DFT results

initially bare Rh(100), after adsorbing 10.5 I per nm², 1.15 nm² cell; r2SCAN+rVV10 (remark: a rebuilt layer, which a real surface needn't reach; from a provisional projection; its electronic state is in doubt; r2SCAN+rVV10's magnetism here may be an artefact); avg. ICOHP (Rh–Rh back bonds, intact), before modification, surface Rh binding 2 added I -1.33 eV; mean ICOHP of remaining rhodium–rhodium back bonds after the modification at surface Rh attached to 2 added I -1.22 eV